porous organosilicate glass (SiCOH) with two methyl groups to three Si (modelled as Si27C18O45H54), reaction Si-O + H2 → Si-H + H-O of one molecule with one Si-O bond, at one 1.64 Å bond picked for a low transition state and for a low product, with the attacked Si bonded to 3 O and 1 C, and the leaving O to 2 Si at an angle of 128° to the bond, with the molecule beside it, before it reacts / r2SCAN+rVV10 (remark: the glass is a bond-switching model) / distance from the attacked Si to the leaving O 1.65 Å / distance from the attacked Si to the molecule's attacking H 3.55 Å / distance from the molecule's attacking H to the transferred H 0.74 Å / distance from the leaving O to the transferred H 2.38 Å